crystal	symmetry	case	theory	remark	result
AgVOF4	P2_1/c	-	HSE06	-	calculated smallest direct gap 3.35 eV
NaNb3O8	P2_1/c	-	HSE06	-	calculated smallest direct gap 4.63 eV
Cu7V6O19	P-1	-	r2SCAN+U	-	enthalpy of formation -1.75 eV atom⁻¹
LiZr3In4	P4/mmm	-	r2SCAN with the coupling to phonons	-	Sommerfeld coefficient γ (r2SCAN, SOC-corrected where applicable) 12.28 mJ/(mol K²)
Lu7Ni2Te2	Imm2	-	r2SCAN+rVV10	-	enthalpy of formation -0.71 eV atom⁻¹
AgSnF6	P-1	-	HSE06	-	calculated smallest direct gap 2.97 eV
MgCr2O4	Fd-3m	-	Boltzmann equation in r2SCAN+U	without scattering by spins	κ_L,max/κ_L,min at 300 K from the r²SCAN+U phonon BTE 1.00; smallest principal value of the lattice thermal conductivity tensor at 300 K from the Boltzmann transport equation with r²SCAN+U 58.84 W m-1 K-1; κ_l,avg at T = 300 K from r²SCAN+U 58.84 W m-1 K-1
Fe2O(PO4)	C2/c	-	PBEsol+DMFT at 600 K with no U on the anions	with a gap that is probably too wide	optical absorption edge of the insulator at α = 5 μm⁻¹ from dynamical mean-field theory 4.2 eV; absorption coefficient at a wavelength of 633 nm from dynamical mean-field theory 0.0 per μm; DMFT reflectance at 633 nm 8 %; α_sol (200 nm insulator film, DMFT) 1 %
Sr2O(CN2)	R-3m	-	rev-vdW-DF2	-	net magnetization 0.00 μ_B/atom
Pb4Hf3TeO13	R3m	(0001) slab	r²SCAN	may be polar	surface energy 0.98 J/m^2
Cs2AgBiBr6	Fm-3m	-	r2SCAN+rVV10, without spin-orbit coupling, over all directions	-	m_e* 0.30 m₀
MgZn4Se5	P3m1	-	AMSET without the carriers' screening of phonons (r2SCAN's bands fitted to HSE06's, with spin-orbit coupling)	-	AMSET-calculated electron mobility μ_e at 900 K 68 cm2/V·s; (S²σ)_max (n-type, T = 900 K, AMSET) 3.9 μW/(cm K²); AMSET thermopower at n = 10¹⁹ cm⁻³ and T = 900 K -202 μV K⁻¹; maximum figure of merit zT under electron doping at 900 K using an assumed lattice thermal conductivity 0.27; electron drift mobility along the second-best axis at T = 900 K from AMSET 74 cm2/V·s; 1/τ_POP (electrons, pure crystal, 900 K) 132.5 per ps